Within r2SCAN+rVV10, TmMg(110) on a molybdenum phosphide (10-11) substrate is found to have a work per unit area to separate the interface into two free surfaces of 3.48 J/m2, a minimum atom–atom distance between film and substrate of 2.53 Å and a contact potential difference Φ(TmMg) − Φ(MoP) of -0.54 eV.

aluminum(110) on a lead sesquioxide (100) substrate was studied in r2SCAN+rVV10, where its minimum atom–atom distance between film and substrate equals 1.75 Å and its interface dipole barrier equals -0.04 eV.

the copper aluminum diselenide (110)/Si$_3$Ge(112) [diamond structure (110)] heterojunction was studied in r2SCAN+rVV10 (remark: not checked against measurements), where its VBO (CuAlSe$_2$ − Si$_3$Ge) equals -0.53 eV and its CBO (CuAlSe$_2$ − Si$_3$Ge) equals 0.53 eV.

ScNi2 on ZnO(000-1) was studied in r²SCAN, where its γ$_{int}$ equals -2.75 J/m2.

the gallium nitride–amorphous Si$_{0.7}$Al$_{0.3}$O$_{1.59}$N$_{0.18}$ interface was studied in r2SCAN with hybrid band edges (remark: a learned potential made the glass; this method failed a lab check: barrier for electrons), where its conduction band offset (Si$_{0.7}$Al$_{0.3}$O$_{1.59}$N$_{0.18}$ relative to GaN) equals 3.928 eV.

Cmcm CrB(021) on Pbcn CaNb2O6(110) was studied in r2SCAN+rVV10 (remark: this method failed a lab check: work of separation), where its work per unit area to separate the interface into two free surfaces equals 2.80 J/m2.

Within r2SCAN with HSE06 band edges, the YCu$_2$/zinc oxide (0001) contact (remark: this method failed its lab check) is found to have an n-type Schottky barrier of -1.06 eV and a p-type Schottky barrier of 3.56 eV.

zinc metatitanate (10-14) on a Ba$_2$HfS$_4$(001) substrate was studied in r2SCAN+rVV10, where its work per unit area to separate the interface into two free surfaces equals 0.75 J/m2, its minimum atom–atom distance between film and substrate equals 2.38 Å and its interface dipole barrier equals 1.47 eV.